Computed values

Cr2CuAs2 (P3m1)
functional: r²SCAN+rVV10
total magnetic moment per atom: 1.40 μB per atom

SnTe (R3̄m)
functional: r²SCAN+rVV10
total magnetic moment per atom: 0.00 μB per atom

WIn₄O₅ (C2/m)
functional: r2SCAN
total magnetic moment per atom: 0.00 μB per atom

RhMn₂Ti (P4/nmm)
functional: r2SCAN
total magnetic moment per atom: 0.20 μB per atom

Ni₃Sc₃Y₂ (Pccn)
functional: r2SCAN
remark: the magnetic order is undecided
total magnetic moment per atom: 0.06 μB per atom

TiZr₂O₆ (P1̄)
functional: r2SCAN
total magnetic moment per atom: 0.00 μB per atom

VFeNiO₄ (Imma)
functional: r²SCAN+U
remark: the magnetic order is undecided
total magnetic moment per atom: 0.71 μB per atom
lab value: VFeNiO4 (spinel, Fd-3m): saturation moment per atom 0.1 μB (0 K)

NiBF₆ (R3̄m)
functional: r²SCAN+U
total magnetic moment per atom: 0.00 μB per atom

Co2As2O5 (P-1)
functional: r²SCAN+U
remark: the magnetic order is undecided
total magnetic moment per atom: 0.33 μB per atom

Al₄Ga₇As₁₁ (R3m)
functional: r2SCAN
total magnetic moment per atom: 0.00 μB per atom

SiCO₄ (Pmn2₁)
functional: r²SCAN+rVV10
total magnetic moment per atom: 0.00 μB per atom

Hg₂AuRh₃Y₂ (Cmmm)
functional: r²SCAN+rVV10
total magnetic moment per atom: 0.00 μB per atom